DFT results

With DFT-PBEsol, we obtain for CsIr₂As₂ [I4/mmm, tetragonal] a ρ(300 K) of 29 μΩ-cm.